Computed values

Calculations on the 12-cation-layer α-Al$_{2}$O$_{3}$(10$\bar{1}$0) slab (corundum, R$\bar{3}$c) in vacuum (orientation given for a 4.8 × 4.8 × 13.0 Å bulk cell, top and bottom each with 2 × (O exchanged for 2 F) per 62 Å²) with LDA on r2SCAN+rVV10 geometries (remark: not checked against measurements) yield a γ$_{surf}$ (mean of both faces, relative to the crystal and free HF and H2O at 0 K) of 1.17 J m⁻², an energy relative to the bulk α (corundum, R-3c) phase and free HF and H2O at 0 K of 186.5 meV per cation, a substitution energy per O replaced with 2 F, relative to the clean slab, with HF as reactant and H$_{2}$O as by-product (negative if exothermic) of -2.752 eV and a size of the vacuum-level shift from one face to the other of 0.68 eV.